First-principles data

[GGA-PBE] Au4Al5Ga3 in P-43m, neutral Ga-on-Au antisite, 24-atom cell, from the pure elements: formation energy E_f = 1.20 eV
[PBE+D3] tetragonal cesium lead bromide (CsPbBr₃) in I4/mcm, #140 (remark: doubtful: it includes the strain energy of another functional's geometry): formation enthalpy = -1.68 eV/atom
[PET-MAD-S 1.6 (machine-learned potential)] rhombohedral AlAg in R3̄m, #166: V/N = 16.5 Å^3/atom
[SevenNet-0+D3(BJ) (machine-learned potential)] 2H-molybdenum diselenide, neutral selenium on the molybdenum site (Se_Mo), Mo-rich case, periodic cell with 24 atoms: formation energy E_f = 4.82 eV
[PET-OMat-S (machine-learned potential)] trigonal Ga₃AsSb₂ in P3m1, #156, arsenic-site nitrogen (N_As), substituted fraction x = 1/4: substitution energy E_sub = 1.77 eV
[PET-OMAD-S (machine-learned potential)] Si2CN4 in Aea2: V/N = 13.4 Å^3/atom
[GGA-PBE] monoclinic Sn₂GeSi₃N₈ in Pm, #6, nitrogen-site carbon (C_N) (site 6 of 8), dopant: C, 12.5%: a-axis lattice constant = 8.170 Å, unit-cell edge length b = 3.152 Å, unit cell dimension c = 8.357 Å, average bond length at the dopant site (3 nearest neighbors) = 1.957 Å, relative variation of the volume per atom = 2.241 %
[revTPSS] cassiterite (tin dioxide), (001)-oriented surface, film thickness 4.8 Å: conduction band minimum below the vacuum level = 5.55 eV [measured: SnO2 (P42/mnm): electron affinity = 4.3 eV]
[GGA-PBEsol] tetragonal FeMnRu₂La₄Si₄ in I4̄2m, #121: net magnetic moment μ = 0.21 μB per atom
[DFT-LDA] vacancy-ordered double perovskite rubidium hexachloropalladate, (111)-oriented surface, film thickness 22.8 Å: conduction band minimum below the vacuum level = 5.68 eV
[rVV10] hexagonal MoSeTe in P6̄m2, #187, neutral selenium vacancy defect (Vac_Se), 24 atoms per supercell, pure elements as reference (remark: doubtful: it includes the strain energy of another functional's geometry): formation energy E_f = 3.05 eV
[PET-OMAD-S (machine-learned potential)] monoclinic Zr₈C₃N₅ in Cm, #8, carbon-site silicon (Si_C) (site 2 of 3), substituted fraction x = 1/9: substitution energy E_sub = 3.12 eV
[GGA-PBE] tetragonal BiPb in P4/mmm, #123, (110)-oriented surface, film thickness 10.0 Å: surface energy = 0.32 J m-2
[GGA-PBEsol] cubic FeTi in Pm3̄m, #221, iron-site cobalt (Co_Fe), dopant: Co, 12.5%: a-axis lattice constant = 2.922 Å, average bond length at the dopant site (8 nearest neighbors) = 2.536 Å, relative variation of the volume per atom = 0.179 %
[DFT-LDA] HfSeTe in P-3m1: V/N = 25.7 Å^3/atom
[optB86b-vdW] monoclinic PtIrSi₂ in P2₁/m, #11, (001)-oriented surface, film thickness 18.3 Å (remark: doubtful: it includes the strain energy of another functional's geometry): surface energy = 2.18 J m-2
[GGA-PBEsol] Cd2HgSeTe2 in P3m1, neutral Cd-on-Hg antisite, 24-atom cell: mean outward displacement of first-shell atoms from the defect site = -0.006 Å, greatest distance moved by any host atom = 0.008 Å
[SevenNet-0 (machine-learned potential)] tetragonal LaSiGeNbO₈ in I4̄m2, #119: formation enthalpy = -2.51 eV/atom
[GGA-PBE] orthorhombic lithium cuprate (Li₂CuO₂) in Immm, #71, neutral lithium interstitial (Liᵢ), supercell of 25 atoms: calculated largest gap near EF = 0.629 eV, calculated energy of the lowest unoccupied state relative to the highest occupied state = 0.000 eV
[r2SCAN meta-GGA] tetragonal BiMgSbO₆ in P4₂nm, #102: reciprocal of the direction-averaged inverse hole effective mass = 1.548 m_0, alloy formation enthalpy from the P42/mnm parent compounds MgBi₂O₆ and MgSb₂O₆ = 2.803 meV atom⁻¹
[PBE0@PBE] orthorhombic Cs₃BrI₂ in Cmmm, #65, (100)-oriented surface, film thickness 9.4 Å: calculated minimum vertical band gap = 4.940 eV
[MACE-MPA-0 (machine-learned potential)] orthorhombic Ge₂N₂O in Imm2, #44, (110)-oriented surface, film thickness 5.9 Å: surface energy = 1.47 J m-2
[GGA-PBE] cubic AgCo₂Ta in Fm3̄m, #225, (110)-oriented surface, film thickness 8.5 Å: surface energy = 1.91 J m-2
[DFT-LDA] orthorhombic Hg₄CdS₅ in Imm2, #44, (100)-oriented surface, film thickness 6.2 Å: conduction band minimum below the vacuum level = 4.89 eV